Calculated properties

Calculations on NbYBe2Si2 [#164] (+2% equibiaxial strain in (0001), other strain components zero) with r²SCAN yield a density of states within about 0.2 eV of the Fermi level of 0.204 states/eV per atom.

With LDA, we obtain for Al4Se3Te3 [#10] ((001) in-plane biaxial strain of +0.5%) a density of states within about 0.2 eV of the Fermi level of 0.189 states/eV per atom.